Calculated properties

Task: estimate the DFT (LDA) result for ZnLuAlS4 in I-4.
Answer: electron effective mass 0.71 m₀

Task: estimate the DFT-r2SCAN result for Cu2CaSiSSe3 in Cm.
Answer: electron effective mass 0.24 m₀

Q: What does DFT (LDA) give for BaAt2 in P-3m1?
A: The electron effective mass is 0.24 m₀.

Q: What does SCAN give for PbBiSbB2O7 in R3?
A: The electron effective mass is 0.60 m₀.

Q: What does DFT-PBEsol give for Cu4Hf2Se5S in Pm (remark: doubtful: the gap is so narrow that the bands may be inverted)?
A: The electron effective mass is 0.72 m₀.

Task: estimate the DFT (LDA) result for LiH4PCO3 in P21/c (+2.4% uniaxial strain along [010]).
Answer: electron effective mass 0.61 m₀

Task: estimate the rVV10 result for C16H4I4P4 in P-1 (at 1.5 GPa).
Answer: electron effective mass 1.24 m₀

Q: What does DFT-PBEsol give for Ba2ZrPbO6 in C2/m?
A: The electron effective mass is 0.37 m₀.

Q: What does SCAN+rVV10 give for ScBiS3 in R3c (ε_biax = -2% in the (0001) plane)?
A: The electron effective mass is 0.65 m₀.

Q: What does GLLB-SC give for Bi2Te3 in P-3m1 (ε_biax = +2% in the (0001) plane)?
A: The electron effective mass is 0.14 m₀.
Measurements on unstrained Bi2Te3 (tetradymite, R-3m) find an electron mass of 0.58 m_e (density-of-states).

Q: What does DFT-HSE06 give for CaZrTi2O7 in C2?
A: The electron effective mass is 2.26 m₀.

Task: estimate the DFT-r2SCAN result for Ag2InAlS2TeSe in P1.
Answer: electron effective mass 0.15 m₀

Task: estimate the rVV10 result for C9H14Cl6N2O4 in P21.
Answer: electron effective mass 2.70 m₀

Task: estimate the DFT-PBEsol result for SiN in Pnnm (P = 8 GPa).
Answer: electron effective mass 0.55 m₀

Task: estimate the rev-vdW-DF2 result for Se3Te2 in Cc.
Answer: electron effective mass 0.35 m₀

Q: What does DFT (LDA) give for SiSSe in P21/c (uniaxial [001] strain of -1%) (remark: doubtful)?
A: The electron effective mass is 0.61 m₀.